First-principles data

With r²SCAN shifted to the HSE06 gap, we obtain for monoclinic CdMg<sub>5</sub>S<sub>6</sub> in #12 a zero-frequency electronic refractive index of 2.30, an electronic part of the relative permittivity (ε<sub>el</sub>) of 5.28, an index of refraction at 589 nm of 2.38, a long-wavelength birefringence of 0.003, a birefringence Δn at 589 nm of 0.004 and an Abbe number V<sub>d</sub> of 22.

With r²SCAN shifted to the HSE06 gap, we obtain for trigonal HfLi<sub>2</sub>N<sub>2</sub> in #164 a zero-frequency electronic refractive index of 2.47, an electronic part of the relative permittivity (ε<sub>el</sub>) of 6.10, an index of refraction at 589 nm of 2.59, a long-wavelength birefringence of 0.249, a birefringence Δn at 589 nm of 0.304 and an Abbe number V<sub>d</sub> of 15.

With r²SCAN+rVV10 shifted to the HSE06 gap, we obtain for monoclinic Cd<sub>4</sub>HgCl<sub>8</sub> in #12 a zero-frequency electronic refractive index of 1.93, an electronic part of the relative permittivity (ε<sub>el</sub>) of 3.74, an index of refraction at 589 nm of 1.99, a long-wavelength birefringence of 0.044, a birefringence Δn at 589 nm of 0.054 and a direct absorption onset at α = 1 μm⁻¹ of 3.38 eV.

Calculations on monoclinic Nb<sub>2</sub>Ba<sub>2</sub>O<sub>7</sub> in #12 with r²SCAN shifted to the HSE06 gap yield a zero-frequency electronic refractive index of 1.79, an electronic part of the relative permittivity (ε<sub>el</sub>) of 3.21, an index of refraction at 589 nm of 1.82, a long-wavelength birefringence of 0.069, a birefringence Δn at 589 nm of 0.073 and an Abbe number V<sub>d</sub> of 37.

Calculations on orthorhombic HfEr<sub>2</sub>S<sub>5</sub> in #62 with r²SCAN shifted to the HSE06 gap yield a zero-frequency electronic refractive index of 2.77, an electronic part of the relative permittivity (ε<sub>el</sub>) of 7.67, an index of refraction at 589 nm of 2.99, a long-wavelength birefringence of 0.048, a birefringence Δn at 589 nm of 0.062 and a direct absorption onset at α = 1 μm⁻¹ of 2.56 eV.

With r²SCAN+rVV10 shifted to the HSE06 gap, we obtain for triclinic C<sub>10</sub>H<sub>7</sub>BrClNO in #2 a zero-frequency electronic refractive index of 1.90, an electronic part of the relative permittivity (ε<sub>el</sub>) of 3.59, an index of refraction at 589 nm of 1.99, a long-wavelength birefringence of 0.532, a birefringence Δn at 589 nm of 0.685 and an Abbe number V<sub>d</sub> of 11.

With r²SCAN shifted to the HSE06 gap, we obtain for rhombohedral Hf<sub>3</sub>CdRb<sub>2</sub>O<sub>8</sub> in #160 a zero-frequency electronic refractive index of 1.79, an electronic part of the relative permittivity (ε<sub>el</sub>) of 3.22, an index of refraction at 589 nm of 1.82, a long-wavelength birefringence of 0.123, a birefringence Δn at 589 nm of 0.133 and an Abbe number V<sub>d</sub> of 40.

Calculations on rhombohedral KCsIBr in #160 with r²SCAN shifted to the HSE06 gap+SOC yield a zero-frequency electronic refractive index of 1.68, an electronic part of the relative permittivity (ε<sub>el</sub>) of 2.82, an index of refraction at 589 nm of 1.71, a long-wavelength birefringence of 0.009, a birefringence Δn at 589 nm of 0.010 and an Abbe number V<sub>d</sub> of 30.